We ran DFT-HSE06 on near-interfacial V_O in a stack of nitrided SiO2 on the polar basal planes of 4H-SiC (d = 3.9 Å into a-SiO2 from interface #1, 4H-SiC(0001) (Si face)/SiO2 (nitrided), site CN = 2 (Si)) (remark: one site in one model; this method missed its lab check) and found that its Fermi-contact term A_iso for Si-29, atom of highest spin density, q = -1 is -1065.0 MHz.

We ran DFT-HSE06 on a silicon dangling bond with two silicon back bonds and one oxygen back bond near the interface of lanthanum-doped HfO2 on SiO2/Si(001) (0.4 Å deep in Si, interface 4, bottom Si(001)/SiO2 interface) (remark: one site in one model; this method missed its lab check) and found that its Fermi-contact term A_iso for Si-29, atom of highest spin density, q = 0 is -483.0 MHz.

When a near-interfacial silicon vacancy in a SiO2/Si0.75Ge0.25 heterostructure ((001) orientation, Si0.75Ge0.25 strained in plane to match silicon) (z = 4.8 Å into Si0.75Ge0.25, with z = 0 at interface 2, site surrounded by 1 Ge and 3 Si nearest neighbours) is calculated with DFT-HSE06 (remark: one site in one model; this method missed its lab check), the Fermi-contact term A_iso for Si-29, atom of highest spin density, q = +1 is -281.5 MHz.

We ran DFT-HSE06 on a Si dangling bond (backed by three Si, a model of the Pb1 centre) near the interface of Si4O5N2 on a Si(001) substrate (1.1 angstroms inside the silicon from interface 2) (remark: one site in one model; this method missed its lab check) and found that its Fermi-contact term A_iso for Si-29, atom of highest spin density, q = 0 is -356.7 MHz.

We ran DFT-HSE06 on an O vacancy near the SiO2/Si(001) interface (model 2) (at a depth of 2.5 Å in amorphous SiO2 from interface 1, 2-fold coordinated by Si) (remark: one site in one model; this method missed its lab check) and found that its Fermi-contact term A_iso for Si-29, atom of highest spin density, q = +1 is -1078.4 MHz.

We ran DFT-HSE06 on an O vacancy near the interface of amorphous SiO2 on amorphous InGaZnO4 (model 2) (0.4 Å into the amorphous SiO2 from interface 1, at a site bonded to 2 In + 1 Si) (remark: one site in one model; this method missed its lab check) and found that its Fermi-contact term A_iso for Si-29, atom of highest spin density, q = +1 is -425.8 MHz.

We ran DFT-HSE06 on an O vacancy near the interfaces of Hf0.5Zr0.5O2 over SiO2 on Si(001) (2.3 Å into the amorphous SiO2 from interface 3, the second interface of SiO2 with Hf0.5Zr0.5O2, at a site bonded to 2 Si) (remark: one site in one model; this method missed its lab check) and found that its Fermi-contact term A_iso for Si-29, atom of highest spin density, q = +1 is -1106.3 MHz.

We ran DFT-HSE06 on a Si vacancy near the interface of coherently strained Si0.75Ge0.25 on a Si(001) substrate (0.7 Å deep on the Si side of interface 1, 4 Si bonds at the site) (remark: one site in one model; this method missed its lab check) and found that its Fermi-contact term A_iso for Si-29, atom of highest spin density, q = +1 is -273.1 MHz.

We ran DFT-HSE06 on vacant N site near the junction of Si3N4 with the (001) surface of Si (at a depth of 3.3 Å in amorphous Si3N4 from interface 2, 3-fold coordinated by Si) (remark: one site in one model; this method missed its lab check) and found that its Fermi-contact term A_iso for Si-29, atom of highest spin density, q = 0 is -528.1 MHz.

When an N vacancy in the near-interface region of Si3N4 on polar-face Al0.25Ga0.75N (amorphous Si3N4 on Al0.25Ga0.75N(000-1) (N face), interface no. 2, 4.0 Å from the interface into the Si3N4, site with 3 Si nearest neighbours) is calculated with DFT-HSE06 (remark: one site in one model; this method missed its lab check), the Fermi-contact term A_iso for Si-29, atom of highest spin density, q = +2 is -866.1 MHz.

When an N vacancy near the interface of SiO2 on Si3N4 (5.8 Å into the amorphous Si3N4 from interface 1, at a site bonded to 3 Si) is calculated with DFT-HSE06 (remark: one site in one model; this method missed its lab check), the Fermi-contact term A_iso for Si-29, atom of highest spin density, q = 0 is -976.1 MHz.

When an N vacancy near the interface of Si2N2O on Si(001) (0.4 Å into the Si from interface 2, at a site bonded to 3 Si) is calculated with DFT-HSE06 (remark: one site in one model; this method missed its lab check), the Fermi-contact term A_iso for Si-29, atom of highest spin density, q = 0 is -559.0 MHz.

We ran DFT-HSE06 on a Si dangling bond (backed by three N) near the interface of Si3N4 on the polar faces of GaN (1.0 Å into the amorphous Si3N4 from interface 2, the N face, (000-1), of GaN against Si3N4) (remark: one site in one model; this method missed its lab check) and found that its Fermi-contact term A_iso for Si-29, atom of highest spin density, q = 0 is -939.9 MHz.

We ran DFT-HSE06 on a Si vacancy with added H near the interface of HfO2/SiO2 on Si0.75Ge0.25(001) strained to Si (3.1 Å below interface 1 on the Si0.75Ge0.25 side, top SiO2/Si0.75Ge0.25(001) interface) (remark: one site in one model; this method missed its lab check) and found that its Fermi-contact term A_iso for Si-29, atom of highest spin density, q = -4 is -617.0 MHz.

When an O vacancy near the interface between monoclinic HfO2(001) and amorphous SiO2, HfO2 on top (at a depth of 4.6 Å in amorphous SiO2 from interface 2, 2-fold coordinated by Si) is calculated with DFT-HSE06 (remark: one site in one model; this method missed its lab check), the Fermi-contact term A_iso for Si-29, atom of highest spin density, q = +1 is -236.9 MHz.

We ran DFT-HSE06 on near-interfacial oxygen vacancy in the SiO2/GaN(1-100) system (at a depth of 3.5 Å in amorphous SiO2 from interface 2, 2-fold coordinated by Si) (remark: one site in one model; this method missed its lab check) and found that its Fermi-contact term A_iso for Si-29, atom of highest spin density, q = +1 is -1226.7 MHz.